HSE06 ΔSCF gives an N atom (bonded to 3 Si at 1.70 to 1.77 Å; 5.2 Å from the defect's centre; 4.0 Å into the amorphous Si3N4 from the interface at the metal face (0001) of Al0.25Ga0.75N) at an N vacancy (charge -1; 1.2 Å into the amorphous Si3N4 from the interface at the metal face (0001) of Al0.25Ga0.75N) in a stack of Si₃N₄/Al₀.₂₅Ga₀.₇₅N (polar faces) (remark: atoms' shifts narrowly missed their lab check; one small model of the interface; includes this model's interface dipole) a core-level N 1s binding-energy shift (relative to the mean line inside the Al0.25Ga0.75N without the defect) of -0.22 eV.
HISS predicts that a substitutional Mo impurity at the Al site (Mo_Al) in wurtzite aluminum nitride (net spin 3 μB at charge 0 and 4 μB at charge -1, in a metastable form at charge 0) (remark: such values missed their lab check) has a vertical emission energy if radiative (electron capture at charge 0) of 1.09 eV, a vertical photoionization energy (electron release from charge -1) of 2.66 eV, a vertical emission energy if radiative (hole capture at charge -1) of 3.96 eV and a vertical photoionization energy (hole release from charge 0) of 5.53 eV.
hybrid DFT (HSE06) predicts that a F interstitial complexed with a substitutional Mg impurity at the In site (Fᵢ–Mg_In) in bixbyite indium oxide in Ia3̄, no. 206 (charge -1, spin 1/2, on the In site with 6 O at a mean 2.18 Å, about C1 symmetry, nucleus: In with 6 O at 2.12 to 2.25 Å, 3.52 Å from the atom with the most spin) (remark: a lower, rearranged state exists; the isotropic part lacks core polarization) has an isotropic ¹¹⁵In hyperfine coupling a of -14.2 MHz and an axial ¹¹⁵In hyperfine coupling b (A∥ = a + 2b) of 0.41 MHz.
RPBE//rev-vdW-DF2 predicts that SiF₃I* dissociation to SiF₂I* + F* on the CoSi₂(110) surface exposing both Co and Si (remark: not checked against measurements) has a reaction energy (each species adsorbed separately) of -0.60 eV.
hybrid DFT (HSE06) predicts that a substitutional P impurity at the N site complexed with a substitutional Fe impurity at the Ga site (P_N–Fe_Ga) in wurtzite gallium nitride in P6₃mc, no. 186 (in its lowest form at each charge) (remark: not checked against measurements) has a change in formation energy at a hydrostatic volume change of -1.5% (charge +1, Fermi level at the valence band top) of 246 meV, a change in formation energy at a hydrostatic volume change of +1.5% (charge +1, Fermi level at the valence band top) of -241 meV, a change in formation energy at -2% biaxial strain in the (001) plane (charge +1, Fermi level at the valence band top) of 766 meV, a change in formation energy at +2% biaxial strain in the (001) plane (charge +1, Fermi level at the valence band top) of -594 meV, a change in formation energy at -1% strain under uniaxial stress along [100] in the most favourable orientation (charge +1, Fermi level at the valence band top) of 163 meV and a change in formation energy at +1% strain under uniaxial stress along [100] in the most favourable orientation (charge +1, Fermi level at the valence band top) of -92 meV.
DFT (r2SCAN) predicts that an ordered alloy with oxygen at a site fraction x = 1/8 on the nitrogen sublattice of titanium nitride (TiN) in Fm3̄m, no. 225 (neutral Ti8N7O cell of symmetry Fm-3m, in tension along [100], other stresses relaxed) has a distance between the Ti-O neighbours that the load stretches most (at 11.2% tensile strain) of 2.627 Å, a distance between the Ti-O neighbours that the load stretches most (at 12.5% tensile strain) of 2.672 Å, a distance between the Ti-O neighbours that the load stretches most (at 15% tensile strain) of 2.756 Å and a distance between the Ti-O neighbours that the load stretches most (at 17.5% tensile strain) of 2.841 Å.
B3LYP-D4/C-PCM predicts that the Si–H hydrolysis step for Si(SiH₃)₂F-H in water, facilitated by H₃PO₄ (silicon cluster model) (3 further explicit waters, etchant at 1 mol/L, associative path) (remark: this method missed its lab check) has a Gibbs energy rise at 25 °C (between the two points that set ωB97M-V's barrier) of 91.0 kJ/mol.
RPBE on rescaled rev-vdW-DF2 geometries gives outward O diffusion at stepped Ir(211) (the most weakly bound atom of an adsorbed layer of 5.5 O atoms/nm² (4 per cell), with the others left on the surface, from its most stable site up to 2.15 Å deep to that on the surface) (remark: not checked against measurements; the highest saddle may be that of a move along the surface; the saddle leads to a state with a displaced host atom) an overall barrier (without zero-point energy) of 0.00 eV.
rev-vdW-DF2 on r²SCAN+rVV10 geometries gives the reaction La-O + H2 → La-H + H-O of one molecule with one La-O bond in non-crystalline LaAlO₃ (mean over 3 typical bonds) (remark: the same calculation in r2SCAN+rVV10 missed its lab check on reaction energies; a learned potential made the glass; the search is unsure in glasses with a metal; at some sites the attacked bond doesn't fully break; at some sites it includes a lasting rearrangement of the glass) a reaction energy (from the free gas and the empty glass, negative if favourable) of 1.53 eV.
DFT-PBEsol predicts that polar Pca2₁ ZrO₂ with cation-site fractions of 6.25% Mg and 6.25% W (stress-free, one quasi-random Zr28Mg2W2O64 cell, single domain, axis 1 the long one and 3 along the polarization as counted from fluorite) (remark: not checked against measurements) has an elastic constant C11 of 322 GPa, an elastic constant C22 of 354 GPa, an elastic constant C33 of 349 GPa, an elastic constant C23 of 117 GPa, an elastic constant C13 of 95 GPa and an elastic constant C12 of 126 GPa.
HSE06 on r²SCAN geometries predicts that an O atom (bonded to 3 In and 1 Zn; 2.66 Å from the defect) at an O vacancy holding one H (charge +1; as H on metal; the missing O was bonded to 1 In, 1 Ga and 2 Zn; nearest metals Ga at 1.8 Å, Zn at 2.2 Å, In at 2.5 Å, Zn at 2.9 Å and Ga at 3.2 Å) in amorphous 1:1:2 indium-gallium-zinc oxide (remark: such values missed their lab check; a learned potential made the glass; the sign means little, as η is near 1) has a quadrupole coupling C_Q of ¹⁷O of -1.73 MHz.
r²SCAN on r²SCAN+rVV10 geometries predicts that an S atom (bonded to 4 F) of intact adsorbed SF4 on HfO₂ (amorphous, 6.7 surface OH per nm²) (coverage 0.84 per nm²) (remark: one small patch, and a learned potential made the glass; less sure, as electrons probably drifted into a level that the hole pulls down) has a Bader charge of S (with the core hole, counting its charge) of 2.04 e and an adsorbate's gain of Bader electrons with the core hole (which overstates the charge transfer) of 0.55.
r²SCAN+rVV10//rev-vdW-DF2 gives the reaction NiCp(NO)* → Ni(Cp)* + NO* on Si-terminated NiSi2(111) precovered with 2.6 N(CH3)2 per nm² (1.15 nm² cell) (remark: the same calculation in rev-vdW-DF2 missed its lab check on clean surfaces' barriers) an activation barrier from the adsorbed reactant of 0.30 eV and an energy of the transition state relative to the gas-phase reactant of -1.20 eV.
rev-vdW-DF2 gives an ordered monolayer of the sulfonic acid C10H5F17O3S (R-SO3H → RSO3* + ½ H2, R = 1H,1H,2H,2H-perfluorodecyl) on pristine (111) facet of Ag (2.78 molecules per nm², 1 per cell) (remark: not checked against measurements) a reaction energy per molecule (from the uncoated surface and the gas, negative if favourable) of -1.48 eV, a reaction energy per area (from the uncoated surface and the gas, negative if favourable) of -4.1 eV/nm² and a work function of the uncoated surface of 4.77 eV.
r²SCAN with semicore states gives an O atom (bonded to 1 Ga and 2 Zn at 1.82 to 1.91 Å) (the higher in coupling of 2 such) in amorphous GaZnO_x (Ga/Zn = 1/1) (defect-free, quenched sample 7) (remark: such values missed their lab check; a learned potential made the glass) a quadrupole coupling C_Q of ¹⁷O of 3.81 MHz.
HISS predicts that C_i near the interface of nitrided SiO₂ with polar-face 4H-SiC (1.8 Å into the amorphous SiO2 from interface 1, the Si face, (0001), of 4H-SiC against nitrided SiO2, bonded to 1 C + 1 H at charge +2, bonded to 1 C + 2 Si at charge -2) (remark: one site in one model; its rebonding leaves an atom further out short of a bond; the defect moves or rebonds away from this site; not converged with the cell's size; the same calculation in HSE06 missed its lab check) has a transition level above valence band of 4H-SiC (+2/0) of 0.83 eV.
DD-r²SCAN predicts that a Li interstitial complexed with a substitutional Ga impurity at the Si site (Liᵢ–Ga_Si) in α-quartz silica (in its lowest form at each charge) (remark: the supercell may bias an open shell's anisotropy; not checked against measurements) has a lowest principal value of the elastic dipole (positive if it expands the crystal) (charge +1, Fermi level at the valence band top) of -0.9 eV, a middle principal value of the elastic dipole (positive if it expands the crystal) (charge +1, Fermi level at the valence band top) of 3.7 eV and a highest principal value of the elastic dipole (positive if it expands the crystal) (charge +1, Fermi level at the valence band top) of 5.7 eV.
transition-state theory on rev-vdW-DF2//r²SCAN+rVV10 gives the reaction N-H* + N-ZnEt* → (N)2Zn* + C2H6 (later ligand exchange; following N-H* + ZnEt2 → N-ZnEt* + C2H6; the grafted Zn is bonded to one N and one NH2 of the surface) on β-Si₃N₄(0001) surface with 6.0 NH₂/nm² and 6.0 NH/nm² (1.50 nm² cell) (remark: r2SCAN+rVV10 missed its lab check on barriers; a lower path may exist; may be largely strain) a log10 of the rate constant of crossing the barrier in s⁻¹ (100 °C) of -8.0, a log10 of the rate constant of crossing the barrier in s⁻¹ (200 °C) of -3.5, a log10 of the rate constant of crossing the barrier in s⁻¹ (300 °C) of -0.7 and a log10 of the rate constant of crossing the barrier in s⁻¹ (400 °C) of 1.4.
DFT (r2SCAN) predicts that a Zn atom (neighbours O at 1.89 and 1.90 Å; nearest metal Zn at 2.63 Å; 1.75 Å from the defect) with the most spin in its sphere at an O vacancy with one H 4.0 Å away (charge 0; as H on metal; the missing O was bonded to 1 Ga and 3 Zn; the metals nearest to the vacant site are Zn at 1.6 Å, Zn at 1.7 Å, Zn at 1.8 Å, Zn at 3.5 Å and Zn at 3.5 Å) in amorphous In-Ga-Zn oxide (In:Ga:Zn = 1:3:6) (remark: not checked against measurements; a learned potential made the glass; the isotropic part lacks core polarization; this form is never the stable one in HSE06) has an isotropic ⁶⁷Zn hyperfine coupling of 451 MHz, a principal ⁶⁷Zn hyperfine value (smallest in size) of 439 MHz, a principal ⁶⁷Zn hyperfine value (middle in size) of 443 MHz and a principal ⁶⁷Zn hyperfine value (largest in size) of 471 MHz.
DFT (r2SCAN) gives a Ga monovacancy complexed with a substitutional Mg impurity at the Ga site (V_Ga–Mg_Ga) in beta-gallium oxide (on the Ga site with 4 O neighbours at a mean 1.84 Å and the Ga site with 6 O neighbours at a mean 2.00 Å, net spin 2 μB at charge -2 and 1 μB at charge -3, in a metastable form at charge -3) (remark: the pair isn't bound at some charges; its two charges lie on unlike sites) a mass-weighted displacement ΔQ between the charge states (-2/-3) of 2.30 amu^½ Å and a largest displacement of an atom between the charge states (-2/-3) of 0.16 Å.
ωB97M-V/C-PCM//B3LYP-D4 gives the aqueous cleavage of the Ge-O bond of Ge(SiH3)3-OH (a cluster model of SiGe) by acid hydrolysis with H3O⁺ (3 further explicit waters, etchant at 1 mol/L, associative path) (remark: this method missed its lab check) a Gibbs energy barrier at 25 °C (largest rise from the reactants or any minimum reached first) of 34.9 kJ/mol and a log10 of the Eyring rate per bond in s⁻¹ (25 °C, 1 mol/L of etchant) of 6.7.
ωB97M-V/C-PCM//B3LYP-D4 predicts that the reaction SiF₃-OZr(OH)₃ + HF₂⁻ (aqueous Si–O cleavage, Zr silicate cluster model) (3 further explicit waters, etchant at 1 mol/L, associative path) (remark: this method missed its lab check; the change with temperature is unreliable; the metal has fewer neighbors than in many solids, so may react far more easily than its film; the metal may hold too few waters; forms with a further bridge, which can be much lower, were left out) has a log10 of the Eyring rate per bond in s⁻¹ (80 °C, 1 mol/L of etchant) of 5.4.
hybrid DFT (HSE06) predicts that a substitutional Co dopant (Co_Ge) in diamond-cubic germanium in Fd3̄m, no. 227 (at the measured lattice, charge -2, spin 3/2, about Td symmetry, nucleus: Co with 4 Ge at 2.35 to 2.36 Å, part of the defect and with the most spin) (remark: not checked against measurements) has a quadrupole coupling eQVzz/h of ⁵⁹Co of 0.00 MHz.
DD-r²SCAN gives Zn on Ga's site next to a vacancy of Ga in zinc-blende GaAs in F-43m (net spin 1 μB at charge -1 and 0 μB at charge -2) (remark: the same atoms are lower as another defect; the spin is unsure; the pair isn't bound at some charges; from an extrapolated curve; such barriers missed their lab check, and real ones can be far lower) a classical capture barrier from the configuration-coordinate curves (electron capture at charge -1) of 0.33 eV, a Marcus capture barrier (electron capture at charge -1) of 0.53 eV and a Marcus capture barrier (hole capture at charge -2) of 0.16 eV.